* wurtzite-type ZnO containing Ga at 4.17% of cation sites and charge-balancing cation vacancies at 2.08% of cation sites, fully relaxed, single Zn₄₅Ga₂O₄₈ SQS: LDA (remark: not checked against measurements) static relative permittivity ε_r normal to c at constant strain 9.36, ε_33^S (static) 10.70
* wurtzite AlN co-doped with Zn (12.5% of cation sites) and W (4.17% of cation sites), fully relaxed, single Al₄₀Zn₆W₂N₄₈ SQS: r2SCAN+rVV10 static relative permittivity ε_r normal to c at constant strain 8.93, ε_33^S (static) 11.10
* wurtzite AlN with Sc on 25% of the cation sites, with the dopants confined to every second basal plane, stress-free, Al36Sc12N48 cell: HSE06 static relative permittivity ε_r normal to c at constant strain 9.01, ε_33^S (static) 10.86
* wurtzite AlN with Sr on 25% of the cation sites and Ti on 25% of the cation sites, stress-free, one quasi-random Al24Sr12Ti12N48 cell: PBEsol static relative permittivity ε_r normal to c at constant strain 12.96, ε_33^S (static) 16.12
* hexagonal wurtzite GaN with a cation-site Mg fraction of 2.08% and an anion-site O fraction of 2.08%, fully relaxed, single Ga₄₇MgN₄₇O SQS: r2SCAN+rVV10 (remark: not checked against measurements) static relative permittivity ε_r normal to c at constant strain 9.51, ε_33^S (static) 10.56
* wurtzite AlN with 20.8% B on the cation sublattice, fully relaxed, single Al₃₈B₁₀N₄₈ SQS: PBEsol static relative permittivity ε_r normal to c at constant strain 9.10, ε_33^S (static) 10.82
* wurtzite ZnO with 41.7% Cd on the cation sublattice, fully relaxed, single Zn₂₈Cd₂₀O₄₈ SQS: r2SCAN (remark: not checked against measurements; the gap is narrow, which makes responses unsure) static relative permittivity ε_r normal to c at constant strain 10.45, ε_33^S (static) 11.26
* wurtzite AlN with Mg on 25% of the cation sites and Zr on 25% of the cation sites, with the dopants filling adjacent basal planes in turn, stress-free, Al24Mg12Zr12N48 cell: PBEsol static relative permittivity ε_r normal to c at constant strain 10.83, ε_33^S (static) 12.05
* wurtzite Al0.67Sc0.33N with Be on 12.5% of the cation sites and compensating vacancies on 4.17% of the N sites, stress-free, one quasi-random Al26Sc16Be6N46 cell: r2SCAN static relative permittivity ε_r normal to c at constant strain 9.82, ε_33^S (static) 15.33
* wurtzite Al₀.₆₇Sc₀.₃₃N co-doped with Zn (8.33% of cation sites) and Si (8.33% of cation sites), fully relaxed, single Al₂₄Sc₁₆Si₄Zn₄N₄₈ SQS: LDA static relative permittivity ε_r normal to c at constant strain 10.25, ε_33^S (static) 14.90
* wurtzite AlN with Mg on 16.7% of the cation sites and Ta on 8.33% of the cation sites, (0001) film at +3% biaxial strain, one quasi-random Al36Mg8Ta4N48 cell: r2SCAN+rVV10 (remark: not checked against measurements) static relative permittivity ε_r normal to c at constant strain 9.04, ε_33^S (static) 11.61
* wurtzite Al₀.₇₅Sc₀.₂₅N co-doped with Zn (4.17% of cation sites) and Zr (4.17% of cation sites), fully relaxed, single Al₃₂Sc₁₂Zr₂Zn₂N₄₈ SQS: HSE06 static relative permittivity ε_r normal to c at constant strain 9.37, ε_33^S (static) 12.82
* wurtzite-type ZnO containing Sc at 4.17% of cation sites and charge-balancing cation vacancies at 2.08% of cation sites, fully relaxed, single Zn₄₅Sc₂O₄₈ SQS: LDA (remark: not checked against measurements) static relative permittivity ε_r normal to c at constant strain 9.23, ε_33^S (static) 12.61
* wurtzite ZnO with Se on 4.17% of the anion sites, stress-free, Zn48O46Se2 cell: HSE06 (remark: not checked against measurements) static relative permittivity ε_r normal to c at constant strain 8.48, ε_33^S (static) 9.59
* wurtzite GaN:Be (6.25% of cation sites) with compensating N vacancies (2.08% of N sites), fully relaxed, single Ga₄₅Be₃N₄₇ SQS: HSE06 (remark: not checked against measurements) static relative permittivity ε_r normal to c at constant strain 9.24, ε_33^S (static) 10.15
* wurtzite GaN with 58.3% Sc on the cation sublattice, fully relaxed, single Sc₂₈Ga₂₀N₄₈ SQS: r2SCAN (remark: not checked against measurements) static relative permittivity ε_r normal to c at constant strain 11.46, ε_33^S (static) 18.82
* wurtzite Al₀.₇₅Sc₀.₂₅N with 16.7% La on the cation sublattice, (0001) layer biaxially strained by -2%, one Al₂₈Sc₁₂La₈N₄₈ quasirandom cell, no configurational averaging: r2SCAN (remark: not checked against measurements) static relative permittivity ε_r normal to c at constant strain 12.78, ε_33^S (static) 15.54
* wurtzite AlN co-doped with Zn (16.7% of cation sites) and Ti (16.7% of cation sites), (0001) layer biaxially strained by -2%, one Al₃₂Zn₈Ti₈N₄₈ quasirandom cell, no configurational averaging: LDA (remark: not checked against measurements) static relative permittivity ε_r normal to c at constant strain 10.12, ε_33^S (static) 12.04
* AlN:As (wurtzite, 8.33% of anion sites substituted), fully relaxed Al₄₈N₄₄As₄ supercell: r2SCAN static relative permittivity ε_r normal to c at constant strain 8.62, ε_33^S (static) 10.81
* wurtzite AlN with Gd on 8.33% of the cation sites, (0001) film at +1% biaxial strain, one quasi-random Al44Gd4N48 cell: r2SCAN+rVV10 (remark: not checked against measurements) static relative permittivity ε_r normal to c at constant strain 8.74, ε_33^S (static) 10.55
* hexagonal wurtzite GaN with a cation-site Be fraction of 2.08% and an anion-site O fraction of 2.08%, fully relaxed, single Ga₄₇BeN₄₇O SQS: LDA (remark: not checked against measurements) static relative permittivity ε_r normal to c at constant strain 9.95, ε_33^S (static) 10.75
* wurtzite GaN co-doped with Zn (8.33% of cation sites) and Si (8.33% of cation sites), (0001) layer biaxially strained by 0%, one Ga₄₀Zn₄Si₄N₄₈ quasirandom cell, no configurational averaging: PBEsol (remark: not checked against measurements) static relative permittivity ε_r normal to c at constant strain 10.40, ε_33^S (static) 11.59
* wurtzite AlN co-doped with Ca (16.7% of cation sites) and Ti (16.7% of cation sites), (0001) layer biaxially strained by +1%, one Al₃₂Ca₈Ti₈N₄₈ quasirandom cell, no configurational averaging: r2SCAN+rVV10 (remark: not checked against measurements) static relative permittivity ε_r normal to c at constant strain 10.35, ε_33^S (static) 12.86
* wurtzite Ga₀.₇₅Sc₀.₂₅N with 4.17% Y on the cation sublattice, fully relaxed, single Ga₃₄Sc₁₂Y₂N₄₈ SQS: HSE06 (remark: not checked against measurements) static relative permittivity ε_r normal to c at constant strain 10.30, ε_33^S (static) 12.68
* wurtzite GaN with Hf on 12.5% of the cation sites and compensating vacancies on 4.17% of the cation sites, stress-free, one quasi-random Ga40Hf6N48 cell: r2SCAN (remark: not checked against measurements) static relative permittivity ε_r normal to c at constant strain 10.13, ε_33^S (static) 16.00
* wurtzite AlN with 8.33% Y on the cation sublattice, (0001) layer biaxially strained by -3%, one Al₄₄Y₄N₄₈ quasirandom cell, no configurational averaging: PBEsol (remark: not checked against measurements) static relative permittivity ε_r normal to c at constant strain 8.67, ε_33^S (static) 10.22
* wurtzite AlN co-doped with Mg (16.7% of cation sites) and Hf (16.7% of cation sites), (0001) layer biaxially strained by -3%, one Al₃₂Mg₈Hf₈N₄₈ quasirandom cell, no configurational averaging: r2SCAN+rVV10 (remark: not checked against measurements) static relative permittivity ε_r normal to c at constant strain 8.71, ε_33^S (static) 10.64
* wurtzite AlN co-doped with Zn (6.25% of cation sites) and Mo (2.08% of cation sites), fully relaxed, single Al₄₄Zn₃MoN₄₈ SQS: r2SCAN+rVV10 static relative permittivity ε_r normal to c at constant strain 8.39, ε_33^S (static) 10.39
* wurtzite AlN with Sc on 16.7% of the cation sites, with the dopants filling whole columns along c, stress-free, Al40Sc8N48 cell: LDA static relative permittivity ε_r normal to c at constant strain 9.01, ε_33^S (static) 11.44
* wurtzite GaN with Gd on 41.7% of the cation sites, stress-free, one quasi-random Ga28Gd20N48 cell: r2SCAN+rVV10 (remark: not checked against measurements) static relative permittivity ε_r normal to c at constant strain 12.65, ε_33^S (static) 15.12
* wurtzite Al₀.₆₇Sc₀.₃₃N co-doped with Mg (2.08% of cation sites) and Hf (2.08% of cation sites), fully relaxed, single Al₃₀Sc₁₆HfMgN₄₈ SQS: r2SCAN+rVV10 static relative permittivity ε_r normal to c at constant strain 9.50, ε_33^S (static) 13.39
* wurtzite GaN with B on 8.33% of the cation sites, (0001) film at +3% biaxial strain, one quasi-random Ga44B4N48 cell: r2SCAN+rVV10 (remark: not checked against measurements) static relative permittivity ε_r normal to c at constant strain 11.00, ε_33^S (static) 11.13